r²SCAN run on Na2MgCl4 (Pbam), (111) surface plane, 2 Cl termination above Na, from the bulk band edges finished: electron affinity = 1.7 eV
HSE run on rubidium lithium molybdate (Cc), V_{Li} finished: transition level above valence band (+1/-1) = 1.27 eV, transition level below conduction band (+1/-1) = 4.87 eV